DFT results

formula; space group; method; remark; energy relative to the Fd-3m order [meV/atom]
NbW; Cmmm, No. 65; DFT-LDA; doubtful: it includes the strain energy of another functional's geometry; 13.56
TiW; Cmmm, No. 65; MACE-MPA-0 (machine-learned potential); -; 9.736
TaNb; P4/nmm; HSE06 hybrid DFT; doubtful: it includes the strain energy of another functional's geometry; -8.655